First-principles data

We ran HSE on ordered SrSe$_{0.5}$Te$_{0.5}$ (No. 129) and found that its calculated lowest direct bandgap is 2.529 eV. When In$_{3}$BN$_{4}$ (No. 215) is calculated with r²SCAN, the formation enthalpy is -0.07 eV atom⁻¹. We ran rev-vdW-DF2 on LaAgCuZn$_{3}$ (No. 38) and found that its calculated band-gap energy is 0.00 eV. We ran r²SCAN on YGe$_{2}$ (No. 191) and found that its DOS within ~0.2 eV of E$_{F}$ is 0.450 states/eV per atom and its average v$_{F}$ is 7.235 10⁵ m/s. When Mg$_{2}$Cu$_{3}$Bi (No. 166) is calculated with HISS, the cell volume per atom is 18.6 Å^3/atom. When W$_{2}$VMo (No. 225) is calculated with GGA-PBEsol, the min. optical phonon freq. at Γ (imag. as negative) is 171.1 1/cm. When LiYPdSn (No. 216) is calculated with QSGW, the calculated band-gap energy is 0.56 eV. When SrMg2N2 (P-3m1) (+2% biaxial strain in the (0001) plane) is calculated with r²SCAN, the cell volume per atom is 14.8 Å^3/atom. When ordered Cd$_{0.4}$Zn$_{0.6}$S$_{0.4}$Se$_{0.6}$ (No. 44) (+1.5% biaxial strain in the (001) plane) is calculated with GGA-PBEsol, the calculated lowest direct bandgap is 0.941 eV. We ran GGA-PBEsol on LiAgGa$_{2}$Se$_{3}$Te (No. 1) and found that its m$_{h}$* (harmonic average over directions) is 0.295 m0, its modulus of rigidity (Hill average) is 17.39 GPa, its isotropic Young's modulus in the Voigt–Reuss–Hill (VRH) scheme is 46.08 GPa, its Poisson's ratio ν$_{H}$ in the Hill approximation is 0.325 and its aggregate compressional wave velocity V$_{P}$ is 3.611 km s⁻¹. We ran PET-MAD-S 1.6 (machine-learned potential) on CaAg$_{2}$Ge$_{2}$ (No. 139) (-1% uniaxial strain along [110]) (remark: without LO-TO splitting) and found that its ω$_{max}$(Γ) is 263 1/cm. When LaHfAs (No. 129) is calculated with HSEsol, the bulk modulus B is 90 GPa. We ran r²SCAN+D3(BJ)-ATM on Cl6InLi2Rb (R-3, No. 148) and found that its m$_{h}$* (harmonic average over directions) is 1.643 m0. We ran r²SCAN on ordered PbHf$_{0.5}$Ti$_{0.5}$O$_{3}$ (No. 146) and found that its min. optical phonon freq. at Γ (imag. as negative) is 85.53 1/cm, its ε$_{∞}$ (isotropic average) is 4.732, its isotropically averaged refractive index n(λ → ∞) is 2.175 and its refractive index difference n$_{e}$ − n$_{o}$ is -0.156. We ran r²SCAN on LaGaOSe$_{2}$ (No. 29) and found that its cell volume per atom is 22.0 Å^3/atom. We ran HSE on SnGeO4 (Cmmm) and found that its cell volume per atom is 10.6 Å^3/atom.